Formula  Method  Remark  Valence offset (film less substrate) [eV]  Conduction offset (film less substrate) [eV]
monoclinic zirconia(11-1) grown on gadolinium tantalate (11-1)  r²SCAN+rVV10 with HSE06 band edges  4f levels left out  0.41  0.01
P-3m1 PtS2(0001) on R-3m RbSmO2(0001)  r²SCAN+rVV10 with HSE06 band edges  4f levels left out  -0.20  -3.89
copper zinc germanium selenide (001) grown on palladium(II) selenide (001)  r²SCAN+rVV10 with HSE06 band edges  -  0.23  0.12
Ba2OTe(001) grown on Ag2BaSnS4(001)  r²SCAN+rVV10 with HSE06 band edges  -  -0.22  0.88
zinc tin arsenide (110) grown on beryllium telluride (110)  HSE06  not checked against measurements  0.28  -1.43
zinc tin antimonide (110) grown on calcium metaborate (101)  r²SCAN+rVV10 with HSE06 band edges  -  4.07  -2.79
gallium antimonide (110) grown on titanium cobalt antimonide (110)  r²SCAN+rVV10 with HSE06 band edges  -  0.31  -0.47
mercuric iodide (001) grown on hafnium oxide (001) [Pbca]  r²SCAN+rVV10 with HSE06 band edges  -  2.18  -2.06